interface between Sc (0001) and BaF2 (111) (fluorite structure)
functional: r²SCAN+rVV10
interfacial separation: 1.94 Å

I4/mcm W5Si3(101) on P63/m Nb3Se4(10-10)
functional: r²SCAN+rVV10
ideal work of separation (W_sep): 2.27 J/m²
minimum interfacial distance: 2.45 Å
contact potential: 1.04 eV

BaMoO3 (100) [Pm-3m]/Ca2Si (001) [Pnma]
functional: r²SCAN+rVV10
minimum interfacial distance: 2.28 Å
dipole potential step across the interface: 0.40 eV

TaCr2/Ga2AsSb (110)
functional: r²SCAN with HSE06 band edges
remark: this method failed its lab check
n-type Schottky barrier height: 0.20 eV
p-type Schottky barrier height: 0.22 eV

SrPd5 (10-10) [P6/mmm]/RbBr (100) [Fm-3m]
functional: r²SCAN+rVV10
remark: this method failed a lab check: work of separation
ideal work of separation (W_sep): 0.58 J/m²

film of ScNbO4 (110) [P2/c] on BaZnF4 (010) [Cmc21]
functional: r²SCAN+rVV10 with HSE06 band edges
band offset VBM(film) − VBM(substrate): 1.85 eV
band offset CBM(film) − CBM(substrate): -0.18 eV

I4/mcm CuAl2(110) on P21/c Ag2SiS3(10-1)
functional: r²SCAN+rVV10
minimum interfacial distance: 2.31 Å
dipole potential step across the interface: -0.50 eV

AlAs/Al0.375Ga0.625As0.9375P0.0625 on GaAs(001)
functional: HSE06 + SOC
band offset CBM(second layer) − CBM(first layer): 0.232 eV
band offset VBM(first layer) − VBM(second layer): -0.345 eV
calculated E_g(first layer): 1.971 eV
calculated E_g(second layer): 1.858 eV

Nb3B4 (001) [Immm] deposited on SrCaGe (100) [Pnma]
functional: r²SCAN+rVV10 with HSE06 band edges
remark: this method failed a lab check: a barrier's change between two metals on one substrate
n-type Schottky barrier height: 0.49 eV
p-type Schottky barrier height: 0.37 eV

interface between Ru (0001) and TiSi2 (010) (C54 structure)
functional: r²SCAN+rVV10
remark: this method failed its lab check
separation work: 4.68 J/m²
work of adhesion (capped at twice the metal surface energy): 4.68 J/m²
equilibrium contact angle: 64 degrees

interface between Au (001) and AlF3 (01−12) (rhombohedral trifluoride structure)
functional: r²SCAN+rVV10
interfacial separation: 2.00 Å

P42/mnm RuO2(110) on Pm-3m LaPb3(100)
functional: r²SCAN+rVV10
ideal work of separation (W_sep): 2.95 J/m²
minimum interfacial distance: 2.19 Å
contact potential: 2.16 eV

InAs/Al0.5625Ga0.4375Sb on InAs0.8125Sb0.1875(001)
functional: HSE06 + SOC
band offset CBM(second layer) − CBM(first layer): 1.328 eV
band offset VBM(first layer) − VBM(second layer): -0.290 eV
calculated E_g(first layer): 0.169 eV
calculated E_g(second layer): 1.207 eV

β-Ga2O3/β-Al0.25Ga1.75O3 on β-Ga2O3(−201)
functional: a dielectric-dependent hybrid + SOC
remark: this method failed a lab check: barrier for holes
band offset VBM(first layer) − VBM(second layer): 0.046 eV

P63/mmc Zr(0001) on Fm-3m BaO(100)
functional: r²SCAN+rVV10
remark: this method failed a lab check: work of separation
ideal work of separation (W_sep): 1.35 J/m²

Fm-3m Au(111) on P63mc AlN(10-10)
functional: r²SCAN+rVV10 with HSE06 band edges
remark: this method failed a lab check: a barrier's change between two metals on one substrate
n-type Schottky barrier height: 3.18 eV
p-type Schottky barrier height: 2.46 eV

ScCo2 on α-Ga2O3(0001)
functional: r²SCAN with HSE06 band edges
remark: this method failed its lab check
n-type Schottky barrier height: -0.01 eV
p-type Schottky barrier height: 4.63 eV

ScRh on AlGaN2(000-1)
functional: r²SCAN with HSE06 band edges
remark: this method failed its lab check
n-type Schottky barrier height: 1.79 eV
p-type Schottky barrier height: 2.39 eV

Sc2C (0001) [P-3m1]/Sm (0001) [P63/mmc]
functional: r²SCAN+rVV10
ideal work of separation (W_sep): 2.30 J/m²
minimum interfacial distance: 3.34 Å
contact potential: 1.06 eV

Cr3Ga on SiGe(001)
functional: r²SCAN
interface energy per unit area: 1.17 J/m²

HfO2 with a crystalline NbZr overlayer, interfacial oxygen 2 nm⁻²
functional: r²SCAN
remark: a learned potential made the glass
vacuum work function of the electrode cleaved from the insulator: 3.414 eV
unrelaxed work of separation: 2.935 J/m²

oxygen interstitial at the TiSi(001)/Si(111) interface, sheet concentration of 1.95×10¹⁴ atoms/cm²
functional: r²SCAN
remark: the contact is strongly strained; an idealized interface; this method failed its lab check
interstitial site energy in the bulk-like region of Si, referenced to the main interfacial site: 0.09 eV
ΔE (interface interstitial minus main interface site): 0.00 eV
energy change on moving from the main interface site to an interstitial site in the interior of TiSi: 0.67 eV

CuTe (001) [Pmmn]/GeO2 (100) [P42/mnm]
functional: r²SCAN+rVV10
minimum interfacial distance: 3.32 Å
dipole potential step across the interface: -1.17 eV

BaTe2 (100) [I4/mcm]/Te2SO7 (010) [Pmn21]
functional: r²SCAN+rVV10
ideal work of separation (W_sep): 0.18 J/m²
minimum interfacial distance: 2.75 Å
dipole potential step across the interface: -0.36 eV